CaSrO2(110) surface (P4/mmm), 7.4 Å film by rigid-ion Morse (force field) => specific surface energy 0.62 J/m^2